Computed values

- O3 Tl4, two-dimensional crystal: LAK electron affinity (EA) 3.27 eV
- tin diselenide, two-dimensional crystal, ε_biax = -1.2% in plane: LDA electron affinity (EA) 5.35 eV
- Mo2S3Se, sheet, +1.2% biaxial strain in its plane: BLYP (remark: doubtful) electron affinity (EA) 4.37 eV
- W2MoS4Se2, sheet: PBEsol (remark: doubtful) electron affinity (EA) 4.11 eV
- Ga1 S3 Sb1, two-dimensional crystal: PBEsol electron affinity (EA) 4.74 eV
- tungsten disulfide, two-dimensional crystal, ε_biax = -2% in plane: PBEsol electron affinity (EA) 3.77 eV
- ZrTiS6, sheet, +3% biaxial strain in its plane: PBE (remark: doubtful) electron affinity (EA) 5.05 eV
- antimony telluride, two-dimensional crystal, ε_biax = -1% in plane: PBE electron affinity (EA) 4.17 eV